First-principles data

| Crystal | Symmetry | Functional | Volume [Å³ per atom] |
|---|---|---|---|
| Bi1 Cl2 N2 Ta1 | Cmmm | RPBE | 19.7 |
| Mg1 Ti1 | R3̄m | LDA | 17.9 |
| C1 O6 Si1 Sr2 | R32 | SevenNet-l3i5+D3(BJ) (machine-learned potential) | 15.4 |
| Ga1 N3 Sc1 Y1 | I4mm | LDA | 11.7 |